Computed values

compound & space group & case & method & remark & result \\
\hline
BaPt4Pd8 & C2/m, monoclinic & neutral Pd self-interstitial (Pd_i), 26-atom cell, from the pure elements & HSE & doubtful: it includes the strain energy of another functional's geometry & ΔEf 1.38 eV \\
Hf4Zr3C7 & R-3m, rhombohedral & neutral Zr antisite on the Hf site (Zr_Hf) (site 1 of 2), 42-atom cell, from the pure elements & r²SCAN+SOC & doubtful: it includes the strain energy of another functional's geometry & ΔEf 0.16 eV \\
MgYPd4Sn2 & R-3m & (11-20) surface, 9.2 Å film & GGA-PBEsol & - & surface energy γ 1.08 J/m2 \\
NiTeO4 & Imma, orthorhombic & (110) slab, 8.5 Å film & GGA-PBEsol & not the ground state; doubtful: the cell isn't fully relaxed & magnetic moment 0.17 μB/atom \\
Sr4Pt2Cd6AlGa7 & I-42m & - & r²SCAN & - & V/N 22.7 Å³ per atom \\
delafossite CuInO2 & R-3m, rhombohedral & Cu-site Ru (Ru_Cu), 1 in 7 & r²SCAN & - & energy of substitution 2.48 eV \\
CoSeBr & C2/m, monoclinic & two-dimensional (2D) nanosheet, 3 layers & HISS & - & calculated band-gap energy 2.32 eV \\
Nb3Al2C & P4132 & Cr substituting for Nb, 4.17% Cr & HSE & doubtful: the moment doesn't fit the electron count, so bands are partly filled on this k-mesh & calculated E_gap (HOMO-LUMO) 0.000 eV; net μ_spin per cell 2.249 μ_B; maximum site-projected spin moment 2.774 μ_B \\
GaAl3B2P6 & C2, monoclinic & P-site Si (Si_P) (next to 2 Al and 2 B), 1 in 18 & r²SCAN+D3(BJ) & - & net μ_spin per cell 1 μ_B; maximum site-projected spin moment 0.157 μ_B \\
Zr6NiGe2 & P-62m, hexagonal & - & r²SCAN+rVV10 & - & density of states within about 0.4 eV of the Fermi energy 1.013 states/eV per atom \\
MgTiFe4 & F-43m, cubic & neutral Ti-site vacancy (V_Ti), 24-atom cell & r²SCAN & doubtful & mean outward relaxation of the nearest neighbours around the defect 0.019 Å; largest displacement of a host atom 0.054 Å \\
Ag4Al5 & C2/m & Pb substituting for Ag (next to 5 Ag and 7 Al), 1 in 12 & r²SCAN & - & density of states within about 0.4 eV of the Fermi energy 0.302 states/eV per atom \\
Sc4In3AlN8 & Pm & neutral Al-on-In antisite (site 2 of 3), 32-atom cell, from the pure elements & MACE-MPA-0 (machine-learned potential) & - & ΔEf -2.34 eV \\
TaNbCrFe & P4mm, tetragonal & (110) slab, 4.3 Å film & HSE & - & density of states within about 0.2 eV of the Fermi energy 0.636 states/eV per atom; spin polarization P close to the Fermi level -16.37 %; maximum site-projected spin moment 2.975 μ_B \\
SnPt2O6 & - & neutral O-site vacancy (V_O) (next to 3 Pt) in a sheet, 27-atom cell, from the pure elements & HSE & - & ΔEf 2.44 eV \\
NbVMnSe4 & P1, triclinic & Se-site Cl (Cl_Se) (next to 1 Mn, 1 Nb and 2 V), 1 in 16 & r²SCAN & - & spin polarization P close to the Fermi level 31.08 %; net μ_spin per cell 2.983 μ_B; maximum site-projected spin moment 4.359 μ_B \\